Na on Ru's site in amorphous Ru50Ti50, mean over sites; DFT (r2SCAN) (remark: not checked against measurements; a learned potential made the glass); substitution energy (against bulk Na and bulk Ru): 2.74 eV
MoO₂Cl₂ over fluorinated m-ZrO₂(001) (7.5 F_br per nm²), intact molecule, surface coverage 0.93 nm^-2; HSE06-D3//r²SCAN+rVV10 (remark: not checked against measurements); adsorption energy (negative if bound): -2.17 eV
amorphous multicomponent oxide with In, Ga and Zn cations in a mole ratio of 1:2:1, Zn atom (bonded to 4 O; 3.97 Å from the defect) at interstitial H (charge +1; as a hydroxyl; nearest metals Zn at 2.3 Å, In at 2.4 Å, Ga at 2.6 Å, In at 2.6 Å and Ga at 2.8 Å); LAK on r²SCAN geometries (remark: such values missed their lab check; a learned potential made the glass); quadrupole coupling C_Q of ⁶⁷Zn: 25.2 MHz
an extra W atom in amorphous GeS2, charge 0, mean over cells; DFT (r2SCAN) (remark: a learned potential made the glass; the guest binds to a flaw of the glass in some cells); Bader charge of W (at the start of migration): 1.81 e; net spin moment (at the start of migration): 0.0 μB; distance from W to its nearest atom (at the start of migration): 2.17 Å; strain energy of the glass (at the start of migration): 7.25 eV
bare Rh(111), ordered monolayer of the alkyne C12H5F17 (R-C≡CH → RCC* + ½ H2, R = 1H,1H,2H,2H-perfluorodecyl), 3.22 molecules per nm², 2 per cell; rev-vdW-DF2 (remark: this kind of calculation missed its lab check); monolayer thickness (from the uncoated surface's top atom to the molecules', not counting H): 13.7 Å
Ni diffusion along the Rh(111)/Al-terminated α-Al₂O₃(0001) coincidence interface, 3:1 coincidence cell, rotation angle 30°, Al₂O₃ strained by -2.2% and -2.2%; DFT (r2SCAN) (remark: this method missed its lab check; an idealized interface; the cell's two interfaces act on each other across the thin layer); energy of the substitutional Ni above the most stable state of Ni there: 0.00 eV; energy of the pair of substitutional Ni and a vacancy on Rh sites above the most stable state of Ni there: 1.00 eV; energy of the Ni interstitial or interstitialcy above the most stable state of Ni there: 1.28 eV
Nb at the Rh/TaN coincidence phase boundary, (111) plane of Rh against the Ta-terminated (0001) plane of WC-type TaN, 1 solute per 1.00 nm², 16:13 surface unit cell match, twist angle 13.9°, TaN strain 1.5% and 1.5%; RPBE (remark: the same calculation in r2SCAN missed its lab check; an idealized interface, with no sites tried inside the TaN; the conductor would break within itself first); Rice-Wang change in the work of separation per solute atom (negative if embrittling) (solute on the Rh fracture surface): -0.43 eV
the reaction Cu(hfac)(cod)* → Cu(cod)* + hfac* on Al-terminated θ-CuAl2(001) precovered with 15.9 Al per nm², 1.83 nm² cell, cod: 1,5-cyclooctadiene, hfac: hexafluoroacetylacetonate; harmonic transition-state theory on rev-vdW-DF2 (remark: this method missed its lab check on clean surfaces' barriers; the saddle has no imaginary mode on a rigid slab; may be too fast, as any rise to the separated fragments isn't counted); log10 of the reaction probability per collision from the gas (300 °C): 0.0
IGZO (space group P2/m), osmium substituting for gallium, Ga and Zn ordered in rows, charge 0, spin 3/2, about Cs symmetry, nucleus: In with 6 O at 2.14 to 2.24 Å, 3.63 Å from the atom with the most spin, mean of 2 alike; PBEsol on HSE06 geometries; quadrupole coupling eQVzz/h of ¹¹⁵In: 160 MHz; net spin on the atom (in its Voronoi cell): 0.003 electrons
amorphous multicomponent oxide with In, Ga and Zn cations in a mole ratio of 5:1:3, Zn atom (bonded to 4 O; 2.87 Å from the defect) at interstitial H (charge +1; as a hydroxyl; nearest metals In at 2.5 Å, Ga at 2.5 Å, Zn at 2.9 Å, In at 2.9 Å and In at 3.1 Å); DFT (r2SCAN) (remark: such values missed their lab check; a learned potential made the glass; includes a lasting rearrangement of the glass); quadrupole coupling C_Q of ⁶⁷Zn: -28.0 MHz; field-gradient asymmetry η: 0.55
amorphous SiO2 with 4.1 Si-CH3 per nm², one impact of a neutral 25 eV Kr atom, incident along the normal, aimed at a point 0.1 Å from the highest Si atom, on a line that passes 1.28 Å from H 1.7 Å above the top and 1.40 Å from C 0.8 Å above the top, slab at 0 K, depths below the host's highest atom, negative above it; r²SCAN molecular dynamics (remark: the total energy wasn't well conserved; one trajectory, not a mean; a learned potential made the glass); kinetic energy of the slab (at 1.3 fs): 0.00 eV; kinetic energy of the slab (at 10.3 fs): 0.00 eV; kinetic energy of the slab (at 19.3 fs): 0.10 eV; kinetic energy of the slab (at 28.3 fs): 1.01 eV; kinetic energy of the slab (at 37.3 fs): 2.73 eV; kinetic energy of the slab (at 47.8 fs): 4.93 eV
zinc-blende indium phosphide (space group F4̄3m), rhenium substituting for indium, charge 0, atom: P with 1 Re at 2.30 Å and 3 In at 2.61 Å, 2.3 Å from the defect; HSE06 ΔSCF on r²SCAN geometries (remark: such values missed their lab check, which had only other elements; one k-point can split like atoms by about 0.3 eV); core-level P 2p binding-energy shift (relative to the perfect crystal): 0.18 eV